{"formula": "reaction Ru(CH2CHCH2)2(cod)* → Ru(CH2CHCH2)(cod)* + CH2CHCH2* on Ru(0001) precovered with 7.5 O per nm²", "case": "1.59 nm² cell, cod: 1,5-cyclooctadiene", "xc": "harmonic transition-state theory on RPBE//rev-vdW-DF2", "remark": "the saddle is mainly another motion than the bond's breaking; may be too fast, as any rise to the separated fragments isn't counted; the reactant is unbound in this method, so this means little", "log₁₀ of the forward rate constant kf (s⁻¹) at 200 °C": 3.1, "log₁₀ of the forward rate constant kf (s⁻¹) at 300 °C": 4.9, "log₁₀ of the forward rate constant kf (s⁻¹) at 400 °C": 6.2}
{"formula": "reaction Cu(dmap)* → Cu(CH3N(CH2)CH2CH(CH3)O)* + H* on Al/Cu-terminated θ-CuAl2(101)", "case": "dmap: 1-dimethylamino-2-propoxide", "xc": "harmonic transition-state theory on optB88-vdW//rev-vdW-DF2", "remark": "the same calculation in rev-vdW-DF2 missed its lab check on barriers", "log₁₀ of the forward rate constant kf (s⁻¹) at 200 °C": -4.9, "log₁₀ of the forward rate constant kf (s⁻¹) at 300 °C": -1.6, "log₁₀ of the forward rate constant kf (s⁻¹) at 400 °C": 0.7}
{"formula": "*CH3CH(CH3)OH → *CH3CH(CH3)O + *H on Rh(111) predosed with chlorine to 6.0 atoms nm⁻²", "case": "1.01 nm² cell", "xc": "harmonic transition-state theory on optB88-vdW//rev-vdW-DF2", "remark": "the same calculation in rev-vdW-DF2 missed its lab check on clean surfaces' barriers; may be too fast, as any rise to the separated fragments isn't counted", "log₁₀ of the forward rate constant kf (s⁻¹) at 200 °C": 1.8, "log₁₀ of the forward rate constant kf (s⁻¹) at 300 °C": 3.7, "log₁₀ of the forward rate constant kf (s⁻¹) at 400 °C": 5.0}
{"formula": "reaction Al(acac)I2* → Al(acac)I* + I* on Al/Cu-terminated η2-CuAl(001) (axes b < c < a)", "case": "acac: acetylacetonate", "xc": "harmonic transition-state theory on RPBE//rev-vdW-DF2", "log₁₀ of the forward rate constant kf (s⁻¹) at 200 °C": 11.6, "log₁₀ of the forward rate constant kf (s⁻¹) at 300 °C": 11.7, "log₁₀ of the forward rate constant kf (s⁻¹) at 400 °C": 11.8, "log10 of the reverse reaction rate per site in s⁻¹ at unit coverages and 300 °C": 4.7, "log₁₀ of the surface reaction probability per collision from the gas phase at 300 °C": -5.1}
{"formula": "reaction ScBr3* + Si* → ScBr2* + SiBr* on Sc/Si-terminated ScSi(010) (axes c < a < b)", "xc": "harmonic transition-state theory on RPBE//rev-vdW-DF2", "base-10 logarithm of the per-site forward rate constant in s⁻¹ at 200 °C and unit coverages": -6.8, "base-10 logarithm of the per-site forward rate constant in s⁻¹ at 300 °C and unit coverages": -3.3, "base-10 logarithm of the per-site forward rate constant in s⁻¹ at 400 °C and unit coverages": -0.9}
{"formula": "the reaction Ni(C2H5)Cl* + H* → NiCl* + C2H6* on Al-terminated Ni2Al3(10-11)", "xc": "harmonic transition-state theory on optB88-vdW//rev-vdW-DF2", "remark": "the same calculation in rev-vdW-DF2 missed its lab check on barriers; the saddle is only one stage's, and another may be higher; DFT didn't follow the whole path", "base-10 logarithm of the per-site forward rate constant in s⁻¹ at 200 °C and unit coverages": 1.9, "base-10 logarithm of the per-site forward rate constant in s⁻¹ at 300 °C and unit coverages": 3.9, "base-10 logarithm of the per-site forward rate constant in s⁻¹ at 400 °C and unit coverages": 5.3, "log10 of the reverse reaction rate per site in s⁻¹ at unit coverages and 300 °C": 4.1}
{"formula": "CHCCHCC(ads) → CHCCCC(ads) + H(ads) on RuAl(110) with mixed Al/Ru termination", "xc": "harmonic transition-state theory on rev-vdW-DF2", "remark": "this method missed its lab check on barriers", "log₁₀ of the forward rate constant kf (s⁻¹) at 200 °C": -0.5, "log₁₀ of the forward rate constant kf (s⁻¹) at 300 °C": 2.0, "log₁₀ of the forward rate constant kf (s⁻¹) at 400 °C": 3.7, "log10 of the reverse reaction rate per site in s⁻¹ at unit coverages and 300 °C": 6.4}
{"formula": "reaction Hf(CH3O)(MeCp)(CH3)* → Hf(CH3O)(MeCp)* + CH3* on Si-terminated HfSi(210) (axes b < c < a)", "xc": "harmonic transition-state theory on optB88-vdW//rev-vdW-DF2", "remark": "the same calculation in rev-vdW-DF2 missed its lab check on barriers", "log₁₀ of the forward rate constant kf (s⁻¹) at 200 °C": 3.1, "log₁₀ of the forward rate constant kf (s⁻¹) at 300 °C": 4.8, "log₁₀ of the forward rate constant kf (s⁻¹) at 400 °C": 6.0, "log10 of the reverse reaction rate per site in s⁻¹ at unit coverages and 300 °C": 10.3}
{"formula": "elementary step MoF6* → MoF5* + F* on the Si termination of Mo3Si(110) at 17.7 nm⁻² Mo precoverage", "case": "1.35 nm² cell", "xc": "harmonic transition-state theory on RPBE//rev-vdW-DF2", "remark": "it may split as it lands; no saddle, as the path falls straight to the products; may be too fast, as any rise to the separated fragments isn't counted", "log₁₀ of the forward rate constant kf (s⁻¹) at 200 °C": 12.4, "log₁₀ of the forward rate constant kf (s⁻¹) at 300 °C": 12.5, "log₁₀ of the forward rate constant kf (s⁻¹) at 400 °C": 12.5}
{"formula": "reaction Hf(N(CH3)2)4(NH2)* → Hf(N(CH3)2)4(NH)* + H* on Hf/N-terminated HfN(100)", "xc": "harmonic transition-state theory on r2SCAN+rVV10//rev-vdW-DF2", "remark": "the same calculation in rev-vdW-DF2 missed its lab check on barriers", "log₁₀ of the forward rate constant kf (s⁻¹) at 200 °C": 2.2, "log₁₀ of the forward rate constant kf (s⁻¹) at 300 °C": 4.1, "log₁₀ of the forward rate constant kf (s⁻¹) at 400 °C": 5.4, "log10 of the reverse reaction rate per site in s⁻¹ at unit coverages and 300 °C": -5.2}
{"formula": "dissociation of adsorbed HCl into adsorbed Cl and H on the Si-terminated NbSi2(10-12) surface precovered with 13.7 O per nm²", "case": "1.53 nm² cell", "xc": "harmonic transition-state theory on rev-vdW-DF2", "remark": "this method missed its lab check on clean surfaces' barriers; the surface itself rearranges; the layer rearranges into a lower form than its reference; an adsorbed state may be short-lived; only a state on top of the layer, and a chemisorbed one may have been missed; the layer has a lower arrangement that the search missed; counts from the reactant's rearranged layer; the top may be too high, as its layer is in a higher form than the reactant's; may include a further rebuilding of the surface; a lower path, on which other bonds change too, may exist; no saddle, as the path falls straight to the products", "log₁₀ of the forward rate constant kf (s⁻¹) at 200 °C": 11.0, "log₁₀ of the forward rate constant kf (s⁻¹) at 300 °C": 11.0, "log₁₀ of the forward rate constant kf (s⁻¹) at 400 °C": 11.0}
{"formula": "reaction Ni(iPr-dad)2* → Ni(iPr-dad)* + iPr-dad* on Al/Ni-terminated NiAl(110) precovered with 0.6 iPr-dad per nm²", "case": "1.64 nm² cell, iPr-dad: 1,4-diisopropyl-1,4-diazabutadiene", "xc": "harmonic transition-state theory on RPBE//rev-vdW-DF2", "remark": "the path may rise further; only an estimate, as no saddle converged; may be too fast, as any rise to the separated fragments isn't counted; the reactant is unbound in this method, so this means little", "log₁₀ of the forward rate constant kf (s⁻¹) at 200 °C": -13.4, "log₁₀ of the forward rate constant kf (s⁻¹) at 300 °C": -9.2, "log₁₀ of the forward rate constant kf (s⁻¹) at 400 °C": -6.2}
{"formula": "reaction SiH3N(CH3)2* → N(CH3)2* + SiH3* on Si-terminated PtSi(011) (axes b < a < c) precovered with 3.8 N(CH3)2 per nm²", "case": "1.58 nm² cell", "xc": "harmonic transition-state theory on rev-vdW-DF2", "remark": "this method missed its lab check on clean surfaces' barriers; may be too fast, as any rise to the separated fragments isn't counted", "log₁₀ of the forward rate constant kf (s⁻¹) at 200 °C": 8.0, "log₁₀ of the forward rate constant kf (s⁻¹) at 300 °C": 8.9, "log₁₀ of the forward rate constant kf (s⁻¹) at 400 °C": 9.5}
{"formula": "Ir(CH2CHCH2)3* → Ir(CH2CHCH2)2(CH2CHCH)* + H* on Ir(111) precovered with 1.9 CH2CHCH2/nm²", "case": "1.61 nm² cell", "xc": "harmonic transition-state theory on r2SCAN+rVV10//rev-vdW-DF2", "remark": "the same calculation in rev-vdW-DF2 missed its lab check on clean surfaces' barriers; may be too fast, as any rise to the separated fragments isn't counted", "log₁₀ of the forward rate constant kf (s⁻¹) at 200 °C": 5.9, "log₁₀ of the forward rate constant kf (s⁻¹) at 300 °C": 7.3, "log₁₀ of the forward rate constant kf (s⁻¹) at 400 °C": 8.3}
{"formula": "the reaction SiH3N(CH3)2* → N(CH3)2* + SiH3* on Ni/Si-terminated NiSi(010) (axes b < a < c)", "xc": "harmonic transition-state theory on RPBE//rev-vdW-DF2", "log₁₀ of the forward rate constant kf (s⁻¹) at 200 °C": 10.8, "log₁₀ of the forward rate constant kf (s⁻¹) at 300 °C": 11.4, "log₁₀ of the forward rate constant kf (s⁻¹) at 400 °C": 11.8, "log₁₀ of the surface reaction probability per collision from the gas phase at 300 °C": -4.3}
{"formula": "elementary step SiH4* → SiH3* + H* on the Si termination of TaSi2(10-12) at 9.2 nm⁻² Cl precoverage", "case": "1.53 nm² cell", "xc": "harmonic transition-state theory on optB88-vdW//rev-vdW-DF2", "remark": "the same calculation in rev-vdW-DF2 missed its lab check on clean surfaces' barriers; the surface itself rearranges; an adsorbed state may be short-lived; the layer has a lower arrangement that the search missed; the layer rearranges into a higher form than its reference, and a lower one may exist; may include a further rebuilding of the surface; the layer is metastable", "log₁₀ of the forward rate constant kf (s⁻¹) at 200 °C": -2.9, "log₁₀ of the forward rate constant kf (s⁻¹) at 300 °C": -0.8, "log₁₀ of the forward rate constant kf (s⁻¹) at 400 °C": 0.8}